Calculated properties

PBE0-D3(BJ) on r2SCAN+rVV10 geometries run on GeS2 (amorphous), reaction Ge-S + H2S → Ge-SH + H-S of one molecule with one Ge-S bond, attack on Ge bonded to 2 S, cleaving one 2.42 Å bond to S that bridges 2 Ge at 89°, site chosen for low product energy (remark: a learned potential made the glass; leaves out any barrier to the bond's final parting) finished: calculated Γ-point band gap of the cell at the transition state = 3.12 eV
PBE0-D3(BJ) on r2SCAN+rVV10 geometries run on InGaZnO4 (amorphous), reaction Zn-O + HCl → Zn-Cl + H-O of one molecule with one Zn-O bond, one typical site, d(Zn–O) = 1.98 Å, ∠Zn–O–X = 86°, 109° and 114° to this bond, attacked Zn coordination 4 O, leaving O coordination 3 Zn + 1 In (remark: a learned potential made the glass) finished: calculated electronic gap of the cell at k = 0 before the gas molecule enters = 3.24 eV
PBE0-D3(BJ) on r2SCAN+rVV10 geometries run on Al3O3N (amorphous), reaction Al-O + HBr → Al-Br + H-O of one molecule with one Al-O bond, one site selected as typical, initial bond length 1.84 Å, attacked Al linked to 4 O and 1 N, leaving-group O to 3 Al at 95° and 122° to the bond being broken (remark: a learned potential made the glass; the attacked bond doesn't fully break) finished: calculated Γ-point band gap of the cell at the transition state = 5.31 eV, calculated supercell band gap at Γ in the product state = 5.06 eV
PBE0-D3(BJ) on r2SCAN+rVV10 geometries run on a-SiO2 with OH:Si = 1:6 (Si36O75H6 cell), reaction Si-O + HBr → Si-Br + H-O of one molecule with one Si-O bond, at a typical Si–O–Si linkage of 170°, breaking bond 1.61 Å, target Si bonded to 4 O, leaving O to 2 Si (remark: the glass is a bond-switching model) finished: calculated electronic gap of the cell at k = 0 before the gas molecule enters = 8.26 eV, calculated supercell band gap at Γ with the unreacted molecule nearby = 7.29 eV